Computed values

## CaWON₂ (P1)
r2SCAN shifted to the HSE06 gap results
theoretical absorption edge offset above E_g: 0.20 eV
threshold energy for direct absorption of 10 per micrometer: 2.61 eV
α_direct at λ = 589 nm: 4.9 per μm
ideal solar cell efficiency for a 0.5 μm thick absorber with direct absorption only: 22.6 %

## Tl₂CuHgBr₆ (C2/m)
HSE06 results
theoretical E_g (direct): 1.91 eV
theoretical electronic band gap E_g with SOC included: 1.86 eV